| Crystal | Space group | Case | Method | Volume [Å³/atom] |
|---|---|---|---|---|
| monoclinic ZnMgLi<sub>4</sub>SiGeO<sub>8</sub> | Pm | P = 3 GPa | DFT (PBEsol) | 10 |